Calculated properties

Calculations on trigonal RbNaPtC6N6 (P312) with LDA yield a calculated band gap of 5.6 eV.
With HSE06, we obtain for tetragonal SrPt2ZnGe(100) (I-4m2) (10.8-Å-thick slab) a calculated band gap of 0.0 eV.
Calculations on tetragonal ordered Hg0.5Zn0.5Se (I-42d) with OFR2 yield a calculated band gap of 0.2 eV.
With HSE06, we obtain for a (100) film of MoAlSb (about 9 Å thick, with Tl for the outermost Al) a calculated band gap of 0.0 eV.
Calculations on a film with its surfaces parallel to the (001) planes of VMo (t_film ≈ 12 Å, surface ∥ parent {100}_cubic, outermost Mo → W) with HSE06 yield a calculated band gap of 0.0 eV.
With HSEsol, we obtain for CsMgTlTe2 (C2/m) a calculated band gap of 1.9 eV.
With HSE06, we obtain for tetragonal BaAg2In2(100) (P4/nmm) (9.5-Å-thick slab) a calculated band gap of 0.0 eV.
With HISS, we obtain for hexagonal SrPd2In(10-10) (P6_3/mmc) (4.0-Å-thick slab) a calculated band gap of 0.0 eV.